{"formula": "LiLu2NbO6", "sg": "Pmn21", "xc": "r2SCAN meta-GGA", "E_f [eV/atom]": -3.33}
{"formula": "B2ReW2", "sg": "P4/mnc", "xc": "r2SCAN meta-GGA", "E_f [eV/atom]": -0.26}
{"formula": "VMnB", "sg": "Cmcm", "xc": "r2SCAN meta-GGA", "E_f [eV/atom]": -0.53}
{"formula": "AcAlPt", "sg": "P213", "xc": "r2SCAN meta-GGA", "E_f [eV/atom]": -1.11}
{"formula": "CuGe2Th6", "sg": "I4/mcm", "xc": "r2SCAN meta-GGA", "E_f [eV/atom]": -0.41}
{"formula": "potassium hexachlorotechnetate", "sg": "Fm-3m", "xc": "HSE06+D3", "E_f [eV/atom]": -1.64}
{"formula": "Cl4MnTl", "sg": "P-1", "xc": "r2SCAN meta-GGA", "E_f [eV/atom]": -1.31}
{"formula": "HgB2S4", "sg": "P21/c", "xc": "r2SCAN+rVV10", "E_f [eV/atom]": -0.40}
{"formula": "As2Ni4V", "sg": "P42/mnm", "xc": "r2SCAN meta-GGA", "E_f [eV/atom]": -0.26}
{"formula": "KS2Sb", "sg": "C2/c", "xc": "HSE06 hybrid DFT", "E_f [eV/atom]": -0.80}
{"formula": "ErGaNi", "sg": "Pnma", "xc": "DFT (PBE)", "E_f [eV/atom]": -0.66}
{"formula": "ThRhSb", "sg": "P63mc", "xc": "r2SCAN meta-GGA", "E_f [eV/atom]": -1.09}
{"formula": "Tl3Be2Br11", "sg": "P321", "xc": "r2SCAN+rVV10", "E_f [eV/atom]": -0.80}
{"formula": "vanadium oxyhydroxide", "sg": "P213", "xc": "r2SCAN+rVV10", "E_f [eV/atom]": -2.02}
{"formula": "BaCd2P2", "sg": "P63/mmc", "xc": "r2SCAN meta-GGA", "E_f [eV/atom]": -0.74}
{"formula": "LaCoAlCmO6", "sg": "R3", "xc": "r2SCAN+U", "E_f [eV/atom]": -3.05}
{"formula": "Ga3Ir3MoTi2", "sg": "R-3c", "xc": "DFT (PBE)", "E_f [eV/atom]": -0.55}
{"formula": "Hf3IrMn2", "sg": "P-3m1", "xc": "r2SCAN meta-GGA", "E_f [eV/atom]": -0.41}
{"formula": "BaS3Ta", "sg": "P63/mmc", "xc": "DFT (PBE)", "E_f [eV/atom]": -1.52}
{"formula": "Cr2S4Sn", "sg": "Imma", "xc": "r2SCAN meta-GGA", "E_f [eV/atom]": -0.80}
{"formula": "CoF6KMn", "sg": "I-4m2", "xc": "r2SCAN+U", "E_f [eV/atom]": -2.72}
{"formula": "AsLaTe", "sg": "Pnma", "xc": "r2SCAN+rVV10", "E_f [eV/atom]": -1.48}
{"formula": "B2NbNi", "sg": "Pnma", "xc": "r2SCAN meta-GGA", "E_f [eV/atom]": -0.67}
{"formula": "YRhTe", "sg": "Pnma", "xc": "r2SCAN meta-GGA", "E_f [eV/atom]": -1.11}
{"formula": "Zr5Ir3B", "sg": "P63/mcm", "xc": "r2SCAN meta-GGA", "E_f [eV/atom]": -0.74}
{"formula": "ScCo2Si", "sg": "Fm-3m", "xc": "r2SCAN meta-GGA", "E_f [eV/atom]": -0.53}
{"formula": "Ti2FeCo6Ge3", "sg": "Immm", "xc": "r2SCAN meta-GGA", "E_f [eV/atom]": -0.39}
{"formula": "LuMnFeO4", "sg": "R3m", "xc": "r2SCAN+U+rVV10", "E_f [eV/atom]": -2.57}
{"formula": "thallium magnesium chloride", "sg": "Pm-3m", "xc": "r2SCAN+rVV10", "E_f [eV/atom]": -1.84}
{"formula": "Co10Ga10H9Zr10", "sg": "P-4", "xc": "r2SCAN meta-GGA", "E_f [eV/atom]": -0.44}
{"formula": "CaMnO2", "sg": "Fd-3m", "xc": "r2SCAN+rVV10", "E_f [eV/atom]": -2.57}
{"formula": "Cs2CuSe4Ta", "sg": "Fddd", "xc": "r2SCAN+rVV10", "E_f [eV/atom]": -1.16}